First-principles data

The recoil ejection of N from the surface of initially bare cubic TaN(100), then modified (added O: 5.2 per nm²) (kick along the outward normal to the N atom, which has 3 N-Ta bonds to the surface and lies 0.81 Å below the highest atom, 0.77 nm² cell at 0 K, one trajectory after a recoil of 10.39 eV) was studied in r2SCAN molecular dynamics, where its m(N) within the atomic spheres at t = 4.62 fs equals 0.00 Bohr magnetons, its m(N) within the atomic spheres at t = 9.91 fs equals 0.01 Bohr magnetons, its m(N) within the atomic spheres at t = 15.34 fs equals 1.00 Bohr magnetons, its m(N) within the atomic spheres at t = 23.05 fs equals 1.32 Bohr magnetons, its m(N) within the atomic spheres at t = 33.39 fs equals 1.56 Bohr magnetons and its m(N) within the atomic spheres at t = 43.34 fs equals 1.70 Bohr magnetons. The recoil ejection of N from the surface of initially bare Mo(100), then modified (added N: 10.1 per nm²) (kick along the outward normal to the N atom, which has 5 N-Mo bonds to the surface and is outermost, 0.79 nm² cell at 0 K, one trajectory after a recoil of 7.976 eV) was studied in r2SCAN molecular dynamics, where its m(N) within the atomic spheres at t = 93.42 fs equals 1.85 Bohr magnetons. The recoil ejection of N from the surface of (111) surface of copper, initially bare, with 13.7 nitrogen atoms added per square nanometer (6.271 eV N recoil perpendicular to and away from the surface, outermost site, 4 N–Cu surface bonds, cell area 0.66 nm², 0 K, one run) was studied in r2SCAN molecular dynamics (remark: may be off, as the trajectory didn't conserve energy well), where its m(N) within the atomic spheres at t = 5.93 fs equals 0.00 Bohr magnetons, its m(N) within the atomic spheres at t = 12.76 fs equals 0.61 Bohr magnetons, its m(N) within the atomic spheres at t = 20.07 fs equals 1.04 Bohr magnetons, its m(N) within the atomic spheres at t = 32.52 fs equals 1.62 Bohr magnetons, its m(N) within the atomic spheres at t = 48.82 fs equals 1.79 Bohr magnetons and its m(N) within the atomic spheres at t = 71.28 fs equals 1.88 Bohr magnetons.